Calculated properties

Formula	Symmetry	System	Functional	Result
Nb₄ZnC₂P	P6̄m2, no. 187	-	optB88-vdW	DOS within ~0.4 eV of EF 0.334 states/eV per atom
Zr8ZnO9	P1	close pair	DFT-PBEsol	DOS within ~0.4 eV of EF 0.270 states/eV per atom; pair association energy (negative favors association) -0.257 eV